When GaLa₄PS₂ [P2/m] is calculated with r²SCAN+rVV10, the optical dielectric constant (real part, 633 nm) is 0.86 and the imaginary part of the dielectric constant at a wavelength of 633 nm is 6.1. When Fe3Al4 [I4/mmm] is calculated with DFT (r2SCAN), the optical dielectric constant (real part, 633 nm) is 10 and the imaginary part of the dielectric constant at a wavelength of 633 nm is 20.